- MoAs (I41md), (110) surface, 5.9 Å film: PBEsol WF 4.52 eV